Computed values

| crystal | symmetry | system | functional | remark | result | lab value |
|---|---|---|---|---|---|---|
| CrMnRuIn | F-43m | - | r2SCAN | - | bulk modulus 132 GPa | - |
| InGeTe | R-3m | - | r²SCAN+rVV10 | - | formation energy -0.25 eV/atom | - |
| Ba2HgAs2 | Cmc2_1 | - | r²SCAN+rVV10 | - | formation energy -1.09 eV/atom | - |
| RbNaY2O4 | P2/m | - | HSE06 | - | computed band gap 5.07 eV | - |
| Cu2NiSnSe4 | C2 | - | r²SCAN+rVV10 | - | largest atomic moment 1.16 μB; magnetisation 0.00 T; size of the spin polarisation at Fermi level 0.0 %; lead of parallel spins over the best other order -51 meV per magnetic atom | - |
| Hg3Ni2Te2F6 | P-3m1 | - | r2SCAN | - | largest atomic moment 1.70 μB; magnetisation 0.19 T; lead of parallel spins over the best other order 0.0 meV per magnetic atom | - |
| Cs3TaTe4 | R3c | - | HSE06 | - | computed least direct gap 2.30 eV | - |
| ScFe6Co6 | C2/m | transition: Curie | PBE force theorem, mean field | - | mean-field Curie temperature by the force theorem 2034 K | - |
| HfZrO4 | P2_1 | - | HSE06 | - | computed least direct gap 5.41 eV | - |
| CsK2BO3 | Pmmn | - | G0W0 with the Bethe-Salpeter equation (from r²SCAN) | - | energy of the lowest direct exciton by G0W0 and the Bethe-Salpeter equation 4.94 eV; computed binding energy of the exciton that the optical gap counts 0.85 eV | - |
| Ni2Pd3Au2O8 | P-1 | - | r2SCAN | the magnetic order is undecided | largest atomic moment 1.67 μB; magnetisation 0.11 T; lead of parallel spins over the best other order 0.0 meV per magnetic atom | - |
| EuRu2P2 | I4/mmm | - | r2SCAN | - | formation energy -1.08 eV/atom | - |
| YMo3O6 | R3 | - | r²SCAN+U | - | volume 12.7 Å³/atom | - |
| Rb2ThUO6 | Fm-3m | - | r2SCAN | - | magnetic moment 0.00 μB/atom | - |
| Au2ReCl6 | I4/m | - | r²SCAN+rVV10 | - | magnetic moment 0.00 μB/atom | - |
| Be2ZrN2 | P6_3/mmc | - | r2SCAN | - | density 5.29 g/cm³; energy above competing phases 145 meV/atom; cohesive energy 5.83 eV/atom | - |
| Ti8H9 | Fm-3m | - | r2SCAN | - | formation energy -0.39 eV/atom | - |
| CuZnBeBS4 | I-4 | no spin | PBE | - | formation energy -0.64 eV/atom | - |
| ScHf2 | Fd-3m | - | PBE | - | density 9.14 g/cm³; energy above competing phases 348 meV/atom; cohesive energy 5.31 eV/atom; states at Fermi level 2.94 per eV per atom | - |
| B-Ta2O5 | C2/c | no spin | r²SCAN+U | - | density 8.75 g/cm³ | Ta2O5 (phase not stated): density 8.24 g/cm³ |
| TaFe3B2 | P6/mmm | - | r2SCAN | - | density 10.03 g/cm³; energy above competing phases 245 meV/atom; cohesive energy 5.89 eV/atom; states at Fermi level 0.45 per eV per atom | - |
| KLaO2 | R-3m | - | r²SCAN+U | - | formation energy -2.94 eV/atom | - |
| Ba2OS | R-3m | - | HSE06 | - | computed band gap 3.05 eV | - |
| Heusler Ni2ZrGa | Fm-3m | - | PBE | - | formation energy -0.54 eV/atom | - |